DFT results

hexagonal carbon(0001)/tetragonal Sr4P2O(001) Schottky contact, coincidence cell 3 by r2SCAN+rVV10 with HSE06 band edges (remark: this method failed a lab check: a barrier's change between two metals on one substrate) => E_c − E_F at the interface 1.36 eV, E_F − E_v at the interface 0.544 eV
rhombohedral strontium nitride iodide (0001) on top of monoclinic indium germanate (110) by r2SCAN+rVV10 with HSE06 band edges => valence-band edge of Sr2NI above that of In2Ge2O7 1.77 eV, conduction-band edge of Sr2NI above that of In2Ge2O7 0.695 eV
Mn6GeSi (space group P4/mmm) by r2SCAN meta-GGA => bulk modulus B 139 GPa
germanium/In0.75Al0.25As0.0625P0.9375 heterostructure on Ge(110) by HSE06+SOC => valence-band edge of Ge above that of In0.75Al0.25As0.0625P0.9375 0.989 eV, theoretical bandgap of Ge 0.716 eV, theoretical bandgap of In0.75Al0.25As0.0625P0.9375 1.84 eV